Task: estimate the N12 result for Ba4Zn2As2BiSb (Pm) (remark: doubtful: it includes the strain energy of another functional's geometry).
Answer: excess enthalpy over a mechanical mixture of P21/m Ba2ZnAsSb and P21/m Ba2ZnAsBi 1.218 meV atom⁻¹

Q: What does r²SCAN+D3(BJ)-ATM give for Zn substituting for Si in stishovite (SiO2) (P42/mnm) (1 in 8)?
A: The substitution energy E_sub is 8.32 eV.

Q: What does vdW-DF3-opt2 give for the (100) surface of CdHg4Se3Te2 (Imm2) (8.9 Å film) (remark: doubtful: it includes the strain energy of another functional's geometry)?
A: The surface energy σ is 0.26 J m-2.

Q: What does DFT-LDA give for the neutral Ge vacancy in Zr3Ti3Ge2Si (P31m, No. 157) (27-atom host supercell)?
A: The average DOS within approximately ±0.4 eV of the Fermi level is 0.785 states/eV per atom.